crystal, case, method, remark, result
pristine α-Al2O3(0001), "F atom (bonded to Mo; F-Mo 1.85 Å) of intact adsorbed MoF6, adsorbate coverage of 0.73 per nm²", r2SCAN ΔSCF on r2SCAN+rVV10 geometries, "not checked against measurements; partly dissociated, with a bond stretched by over 18%; at best metastable, as a reacted form is lower; a bond of the surface opens", initial-state part of the F 1s shift (relative to F bonded to Mo in gaseous MoF6) -1.77 eV
"HfO2(-111) (monoclinic, clean surface)", "F atom (bonded to S, and to Hf of the surface) of intact adsorbed SF6, adsorbate coverage of 0.76 per nm²", r2SCAN ΔSCF on r2SCAN+rVV10 geometries, not checked against measurements, initial-state part of the F 1s shift (relative to F bonded to S in gaseous SF6) 0.89 eV